First-principles data

DFT (PBEsol) gives SnCd5SeTe5 (Cm, No. 8) an energy of formation of -0.3 eV/atom.
DFT-LDA predicts that hafnium(IV) nitride (Hf3N4) (Pnma, No. 62) (remark: doubtful: it includes the strain energy of another functional's geometry) has an energy of formation of -2.3 eV/atom.
rVV10 predicts that InB2P3 (P63/m) has an energy of formation of 0.2 eV/atom.
r2SCAN+rVV10 gives VCo5Al2 (R-3m, No. 166) (remark: doubtful: it includes the strain energy of another functional's geometry) an energy of formation of -0.3 eV/atom.
HSE06 hybrid DFT gives Ge2AlTaO6 (R-3, No. 148) (R-3 atomic arrangement with 0% mixed pairs) (remark: doubtful: it includes the strain energy of another functional's geometry) an energy of formation of -2.1 eV/atom.
HSE06 hybrid DFT gives Sr4AuIn3 (Pmm2, No. 25) an energy of formation of -0.5 eV/atom.
TM gives Ti2HgBr4 (C2/m, No. 12) (remark: doubtful: it includes the strain energy of another functional's geometry) an energy of formation of -1.1 eV/atom.
PBEsol+D3 predicts that HgN6 (P2_1/c, No. 14) (remark: doubtful: it includes the strain energy of another functional's geometry) has an energy of formation of 0.5 eV/atom. Measurements on HgN6 (Pca21) find a formation enthalpy of 141.5 kcal/mol, or 0.8766 eV/atom.
BLYP predicts that ordered Hf1.5Ti0.5Fe (Amm2, No. 38) (remark: doubtful: it includes the strain energy of another functional's geometry) has an energy of formation of -0.1 eV/atom.
r2SCAN meta-GGA gives CrMo3C2N2 (P3m1, No. 156) an energy of formation of -0.3 eV/atom.
PET-OMat-S (machine-learned potential) predicts that USn2 (Cmmm, No. 65) has an energy of formation of -0.1 eV/atom.
PET-OMat-S (machine-learned potential) gives Ba2Ag2Te2Se (C2/m, No. 12) an energy of formation of -1.1 eV/atom.